Computed values

When the removal of one surface atom as NH3(g) on 1.3 nm⁻² HF adsorbed on β-Si3N4(0001) with 6.0 nm⁻² OH and 6.0 nm⁻² NH (cell area 1.50 nm²) is calculated with rev-vdW-DF2//r2SCAN+rVV10 (remark: not checked against measurements; a rebuilt layer, which a real surface needn't reach; an upper bound; the starting surface has a lower form), the lowest removal energy found among the sites, with any ligands supplied by the surface is 0.72 eV.
We ran RPBE//r2SCAN+rVV10 on the removal of one surface atom as Rh(g) on N-covered Rh(100) at a coverage of 3.5 N atoms/nm², starting from the clean surface (cell area 1.15 nm²) (remark: not checked against measurements; an upper bound) and found that its lowest removal energy found among the sites, with any ligands supplied by the surface is 5.34 eV.
We ran r2SCAN+rVV10 on the removal of one surface atom as SiCl3(g) on initially bare 4H-SiC(11-20), after adsorbing 11.2 Cl per nm² (1.07 nm² cell) (remark: not checked against measurements; a rebuilt layer, which a real surface needn't reach; an upper bound) and found that its lowest removal energy found among the sites, with any ligands supplied by the surface is 2.67 eV.
When the removal of one surface atom as AsF3(g) on initially unpassivated GaAs(110) with fluorine adsorbed to an areal density of 22.2 atoms/nm² (cell area 1.35 nm²) is calculated with rev-vdW-DF2//r2SCAN+rVV10 (remark: not checked against measurements; a rebuilt layer, which a real surface needn't reach; an upper bound), the lowest removal energy found among the sites, with any ligands supplied by the surface is 1.83 eV.
We ran RPBE//r2SCAN+rVV10 on the removal of one surface atom as YF3(g) on fluorinated bixbyite Y2O3(111), with 3.1 bridging F per nm², after adsorbing 4.1 HF per nm² (1.94 nm² cell) (remark: not checked against measurements; a rebuilt layer, which a real surface needn't reach; an upper bound) and found that its lowest removal energy found among the sites, with any ligands supplied by the surface is 4.31 eV.
We ran rev-vdW-DF2//r2SCAN+rVV10 on the removal of one surface atom as Ge(g) on germanium (100) surface, initially bare with p(2×2) buckled dimers, with 9.4 × 10¹⁴ S atoms/cm² adsorbed (cell area 1.28 nm²) (remark: not checked against measurements; a rebuilt layer, which a real surface needn't reach; an upper bound) and found that its lowest removal energy found among the sites, with any ligands supplied by the surface is 4.69 eV.
We ran RPBE//r2SCAN+rVV10 on the removal of one surface atom as AuF2(g) on F-covered Au(100) at a coverage of 11.9 F atoms/nm², starting from the clean surface (cell area 1.34 nm²) (remark: not checked against measurements; a rebuilt layer, which a real surface needn't reach; an upper bound) and found that its lowest removal energy found among the sites, with any ligands supplied by the surface is 1.04 eV.
We ran HSE06//r2SCAN+rVV10 on the removal of one surface atom as GeCl4(g) on initially bare (110)-oriented rutile GeO2 after a surface uptake of 8.4 × 10¹⁴ HCl/cm² (cell area 1.07 nm²) (remark: not checked against measurements; an upper bound; sensitive to the slab's thickness) and found that its lowest removal energy found among the sites, with any ligands supplied by the surface is -0.21 eV.
We ran rev-vdW-DF2//r2SCAN+rVV10 on the removal of one surface atom as AlF3(g) on initially clean α-Al2O3(1-102) slab in which 4.1 oxygen atoms per nm² have each been exchanged for 2 F (cell area 1.22 nm²) (remark: not checked against measurements; a rebuilt layer, which a real surface needn't reach; an upper bound) and found that its lowest removal energy found among the sites, with any ligands supplied by the surface is 4.05 eV.
We ran HSE06//r2SCAN+rVV10 on the removal of one surface atom as TiF4(g) on SrO-terminated, hydroxylated and reconstructed tetragonal SrTiO3(001) surface with two-Sr-bridging OH and lattice OH, after exchanging 6.6 OH per nm² for F (cell area 1.21 nm²) (remark: not checked against measurements; an upper bound) and found that its lowest removal energy found among the sites, with any ligands supplied by the surface is 7.68 eV.
We ran r2SCAN+rVV10 on the removal of one surface atom as CCl(g) on initially bare diamond(100), with symmetric dimers (2×1), after adsorbing 4.0 HCl per nm² (cell area 1.01 nm²) (remark: not checked against measurements; an upper bound; its electronic state is in doubt; r2SCAN+rVV10's magnetism here may be an artefact) and found that its lowest removal energy found among the sites, with any ligands supplied by the surface is 8.64 eV.
We ran rev-vdW-DF2//r2SCAN+rVV10 on the removal of one surface atom as Ru(g) on I-covered Ru(0001) at a coverage of 4.0 I atoms/nm², starting from the clean surface (cell area 0.76 nm²) (remark: not checked against measurements; an upper bound) and found that its lowest removal energy found among the sites, with any ligands supplied by the surface is 8.66 eV.
When the removal of one surface atom as SiF4(g) on rearranged configuration of a-SiO2 with surface OH after HF adsorption at 5.5 molecules/nm² (cell area 1.45 nm²) is calculated with rev-vdW-DF2//r2SCAN+rVV10 (remark: not checked against measurements; a rebuilt layer, which a real surface needn't reach; an upper bound; one patch of a glass that a learned potential made), the lowest removal energy found among the sites, with any ligands supplied by the surface is 2.35 eV.
We ran rev-vdW-DF2//r2SCAN+rVV10 on the removal of one surface atom as ZrBr(g) on initially unpassivated ZrN(100) with bromine adsorbed to an areal density of 4.8 atoms/nm² (cell area 0.84 nm²) (remark: not checked against measurements; an upper bound) and found that its lowest removal energy found among the sites, with any ligands supplied by the surface is 8.70 eV.
When the removal of one surface atom as SiF4(g) on clean adatom/rest-atom reconstructed Si(111)-(2×2) after uptake of 3.9 HF/nm² (cell area 1.53 nm²) is calculated with RPBE//r2SCAN+rVV10 (remark: not checked against measurements; a rebuilt layer, which a real surface needn't reach; an upper bound), the lowest removal energy found among the sites, with any ligands supplied by the surface is 1.71 eV.
We ran RPBE//r2SCAN+rVV10 on the removal of one surface atom as GaF3(g) on GaN(10-10) with one NH2 on each top Ga and one H on each top N, after adsorption of 4.1 HF per nm² (cell area 0.99 nm²) (remark: not checked against measurements; an upper bound) and found that its lowest removal energy found among the sites, with any ligands supplied by the surface is 3.51 eV.
We ran RPBE//r2SCAN+rVV10 on the removal of one surface atom as ZrF4(g) on fluorinated m-ZrO2(001) (7.5 bridging F nm⁻²) after exchange of 0.9 O nm⁻² for 2 F apiece (cell area 1.07 nm²) (remark: not checked against measurements; a rebuilt layer, which a real surface needn't reach; an upper bound) and found that its lowest removal energy found among the sites, with any ligands supplied by the surface is 2.13 eV.
We ran RPBE//r2SCAN+rVV10 on the removal of one surface atom as TaF5(g) on initially bare cubic TaN(100) after substitution of 7.8 N per nm², each by 3 F (cell area 0.77 nm²) (remark: not checked against measurements; a rebuilt layer, which a real surface needn't reach; an upper bound; r2SCAN+rVV10's magnetism here may be an artefact; the slab may be too thin; the starting surface has a lower form) and found that its lowest removal energy found among the sites, with any ligands supplied by the surface is 2.88 eV.